Compound; System; Method; Remark; Result
trimethylsilylated α-cristobalite SiO2(101) (2.4 OSiMe3/nm², 2.4 OH/nm²); "C atom (in a molecule with no bond to the surface; bonded to 2 H and 2 C; one of 2 alike) of intact adsorbed butanal, 0.61 nm⁻² coverage"; r2SCAN on r2SCAN+rVV10 geometries; "one of several forms of this termination; at best metastable, as a reacted form is lower"; "Bader charge on C in the ground state 0.03 e; Bader charge on C in the core-hole state, including the charge of the hole -1.07 e; ΔN_Bader of the adsorbate (core-hole state minus ground state, overestimates charge transfer) 0.08; difference between the highest and lowest initial-state C 1s shifts of like atoms 0.14 eV"
bare (10-10) face of AlN; "C atom (in C4H12N2Sn; bonded to 3 H and N; C-N 1.44 Å; one of 2 alike) of reacted Sn(NMe2)4 (split into C4H12N2Sn (on Al and N), C2H6N (on Al and N) and C2H6N (on Al)), 0.59 nm⁻² coverage"; r2SCAN on r2SCAN+rVV10 geometries; other products may be lower; "Bader charge on C in the ground state 0.39 e; Bader charge on C in the core-hole state, including the charge of the hole -0.76 e; ΔN_Bader of the adsorbate (core-hole state minus ground state, overestimates charge transfer) 0.16; difference between the highest and lowest initial-state C 1s shifts of like atoms 0.29 eV"
adsorbate-free Ru (0001) facet; "C atom (bonded to H and 2 C, and to Ru of the surface; one of 3 alike) of intact adsorbed ZrCp(NMe2)3, 0.99 nm⁻² coverage"; r2SCAN on r2SCAN+rVV10 geometries; partly dissociated, with a bond stretched by over 18%; "Bader charge on C in the ground state -0.14 e; Bader charge on C in the core-hole state, including the charge of the hole -1.17 e; ΔN_Bader of the adsorbate (core-hole state minus ground state, overestimates charge transfer) 0.89; difference between the highest and lowest initial-state C 1s shifts of like atoms 0.16 eV"
adsorbate-free Cu (111) facet; "C atom (in C4H12N2Ti; bonded to 3 H and N; C-N 1.45 Å) of the adsorbed product of the step Ti(NMe2)3* → Ti(NMe2)2* + NMe2* (earlier: Ti(NMe2)4 dissociates at its bond to NMe2), 1.14 nm⁻² coverage"; r2SCAN on r2SCAN+rVV10 geometries; the product may have lower forms; "Bader charge on C in the ground state 0.29 e; Bader charge on C in the core-hole state, including the charge of the hole -0.79 e; ΔN_Bader of the adsorbate (core-hole state minus ground state, overestimates charge transfer) 0.77"
clean (001) face of HfO2 in the monoclinic phase; C atom (bonded to H and 3 F) of intact adsorbed CHF3, 0.95 nm⁻² coverage; r2SCAN on r2SCAN+rVV10 geometries; "the surface is metastable, as it has a lower form; a bond of the surface opens"; Bader charge on C in the ground state 1.77 e
bare (0001)-oriented slab of hexagonal La2O3; C atom (bonded to 2 O and C, and to O and La of the surface) of intact adsorbed acetic acid, 0.83 nm⁻² coverage; r2SCAN on r2SCAN+rVV10 geometries; "at best metastable, as a reacted form is lower; a little less sure, as it converged slowly"; "Bader charge on C in the core-hole state, including the charge of the hole 0.40 e; ΔN_Bader of the adsorbate (core-hole state minus ground state, overestimates charge transfer) 0.68"
hydroxylated alpha-phase Al2O3 (0001) with 15.3 × 10¹⁴ bridging OH groups per cm²; "C atom (in a molecule with no bond to the surface; bonded to H and 2 C; one of 5 alike) of intact adsorbed PhSH, 0.73 nm⁻² coverage"; r2SCAN on r2SCAN+rVV10 geometries; -; "Bader charge on C in the ground state -0.01 e; Bader charge on C in the core-hole state, including the charge of the hole -1.22 e; ΔN_Bader of the adsorbate (core-hole state minus ground state, overestimates charge transfer) 0.08"
TiN(111), with a full layer of NH in the places of the next N; "C atom (in C5H5Mg; bonded to H, 2 C and Mg; one of 5 alike) of the adsorbed product of the step N-H* + MgCp2 → N-Mg(C5H5)* + CpH, coverage 1.08 per nm²"; r2SCAN on r2SCAN+rVV10 geometries; "an idealized termination; the product may have lower forms"; "Bader charge on C in the ground state -0.18 e; difference between the highest and lowest initial-state C 1s shifts of like atoms 0.06 eV"
clean (-111) face of ZrO2 in the monoclinic phase; "C atom (bonded to 3 H and C; 2.3 Å above the adsorbate-free surface's top heavy atom) of intact adsorbed AlEt3, 0.75 nm⁻² coverage"; r2SCAN on r2SCAN+rVV10 geometries; -; "Bader charge on C in the ground state 0.06 e; Bader charge on C in the core-hole state, including the charge of the hole -1.07 e; ΔN_Bader of the adsorbate (core-hole state minus ground state, overestimates charge transfer) 0.09"
β-Si3N4(0001) (6.0 NH2/nm², 6.0 NH/nm²); "C atom (in a molecule with no bond to the surface; bonded to H, C and 2 Co) of intact adsorbed dicobalt hexacarbonyl tert-butylacetylene, 0.67 nm⁻² coverage"; r2SCAN on r2SCAN+rVV10 geometries; less sure, as electrons probably drifted into a level that the hole pulls down; "Bader charge on C in the core-hole state, including the charge of the hole -1.25 e; ΔN_Bader of the adsorbate (core-hole state minus ground state, overestimates charge transfer) 0.07"
silicon (100) surface (2×1) whose dimers each carry one hydrogen atom and one OH group, with all the groups on the same side of the row; "C atom (in C4H12NSi; bonded to 2 H, N and C; one of 2 alike) of the adsorbed product of the step O-H* + SiH2(NEt2)2 → O-SiH2(NEt2)* + HNEt2, 0.85 nm⁻² coverage"; r2SCAN on r2SCAN+rVV10 geometries; "the surface is metastable, as it has a lower form; the product may have lower forms"; "Bader charge on C in the ground state 0.37 e; Bader charge on C in the core-hole state, including the charge of the hole -0.75 e; ΔN_Bader of the adsorbate (core-hole state minus ground state, overestimates charge transfer) 0.09; difference between the highest and lowest initial-state C 1s shifts of like atoms 0.11 eV"
adsorbate-free Co (0001) facet; "C atom (in CO; bonded to O, and to Co of the surface; one of 2 alike) of the adsorbed product of the step Co(C5H5)(CO)* → Co(C5H5)* + CO* (earlier: CoCp(CO)2 dissociates at its bond to CO), 1.19 nm⁻² coverage"; r2SCAN on r2SCAN+rVV10 geometries; the product may have lower forms; "Bader charge on C in the ground state 0.86 e; Bader charge on C in the core-hole state, including the charge of the hole 0.17 e; ground-state local spin moment of C -0.03 Bohr magnetons; local spin moment of C in the presence of the core hole -0.13 Bohr magnetons; ΔN_Bader of the adsorbate (core-hole state minus ground state, overestimates charge transfer) 1.11"